Calculated properties

LiCrCoIO6 [R3]
functional: vdW-DF-cx
remark: doubtful: it includes the strain energy of another functional's geometry
formation energy referenced to the R3 phases of LiCo<sub>2</sub>IO<sub>6</sub> and LiCr<sub>2</sub>IO<sub>6</sub>: 9.111 meV atom⁻¹

MgScRhZn (110) [F-43m], 9.0 Å thick film
functional: DFT (LDA)
DOS within ~0.2 eV of E<sub>F</sub>: 0.697 states/eV per atom

InGaAsSb [P3m1], Zn<sub>Ga</sub>, substituted fraction x = 1/9
functional: vdW-DF-C09
remark: doubtful
total spin moment m<sub>s</sub> of the cell: 0.000 μB
largest local magnetic moment (spin contribution): 0.000 μB

AuSnSb (001) [P2<sub>1</sub>3], 13.3 Å thick film
functional: DFT-PBEsol
remark: doubtful
DOS within ~0.2 eV of E<sub>F</sub>: 0.347 states/eV per atom